[HSE06 on r²SCAN geometries] a-InGaZnO₄, O atom (bonded to 1 In and 2 Ga; 2.51 Å from the defect) at an O vacancy (charge 0; the missing O was bonded to 3 In and 1 Ga; nearest metals In at 1.9 Å, In at 2.0 Å, In at 2.5 Å, Ga at 2.5 Å and Ga at 2.9 Å) (remark: such values missed their lab check; a learned potential made the glass): quadrupole coupling C_Q of ¹⁷O = -4.21 MHz